First-principles data

wurtzite GaN (space group P63mc), Sr on Ga's site, charge +1, spin 1, about Cs symmetry, nucleus: Ga with 4 N at 1.91 to 1.96 Å, 1.96 Å from the atom with the most spin, mean of 2 alike by HSE06 (remark: the isotropic part lacks core polarization) -> ⁶⁹Ga principal hyperfine coupling constant (smallest in magnitude) -43.3 MHz, gallium-69 hyperfine parameter along the principal axis of second-strongest coupling -44.4 MHz, gallium-69 hyperfine parameter along the principal axis of strongest coupling -45.8 MHz
zinc-blende GaAs (space group F-43m), Zn on Ga's site next to a vacancy of As, charge -1, spin 1/2, about Cs symmetry, nucleus: Ga with 4 As at 2.45 to 2.46 Å, 4.15 Å from the atom with the most spin by HSE06 (remark: this charge is never the stable one; the isotropic part lacks core polarization) -> ⁶⁹Ga principal hyperfine coupling constant (smallest in magnitude) 114 MHz, gallium-69 hyperfine parameter along the principal axis of second-strongest coupling 115 MHz, gallium-69 hyperfine parameter along the principal axis of strongest coupling 131 MHz
β-Ga2O3 (space group C2/m), C on O's site next to S on O's site, charge +1, spin 1/2, on the O site with 3 Ga at a mean 1.91 Å and the O site with 3 Ga at a mean 1.91 Å, about C1 symmetry, nucleus: Ga with 5 O at 1.92 to 2.09 Å and 1 S at 2.35 Å, 3.32 Å from the atom with the most spin by HSE06 (remark: this charge is never the stable one; the isotropic part lacks core polarization) -> ⁶⁹Ga principal hyperfine coupling constant (smallest in magnitude) 45.3 MHz, gallium-69 hyperfine parameter along the principal axis of second-strongest coupling 45.4 MHz, gallium-69 hyperfine parameter along the principal axis of strongest coupling 55.3 MHz
cubic GaP, Si–Si defect pair (Si(Ga)–Si(Ga)), charge +1, spin 1/2, about C2v symmetry, nucleus: Ga with 4 P at 2.36 to 2.37 Å, 6.69 Å from the atom with the most spin, mean of 2 alike by HSE06 (remark: the isotropic part lacks core polarization) -> ⁶⁹Ga principal hyperfine coupling constant (smallest in magnitude) 8.34 MHz, gallium-69 hyperfine parameter along the principal axis of second-strongest coupling 8.36 MHz, gallium-69 hyperfine parameter along the principal axis of strongest coupling 8.92 MHz